Calculated properties

[HSE06 hybrid DFT] Al_Ga near the a-Al2O3/a-InGa3Zn2O8 interface, within a-InGa3Zn2O8, 0.3 Å beyond interface 1, first shell of 4 O (remark: one site in one model; shallow levels aren't counted): stable charge across the gap of amorphous InGa3Zn2O8 = 0.00 e
[r2SCAN meta-GGA] an O vacancy with added H near the interface of amorphous HfO2 on amorphous InGa3Zn2O8, 0.1 Å into the amorphous HfO2 from interface 2 (remark: one site in one model; shallow levels aren't counted; the passivant doesn't stay bonded at the defect; a nearby site is lower; a lower state of another sort isn't counted): stable charge across the gap of amorphous InGa3Zn2O8 = 3 e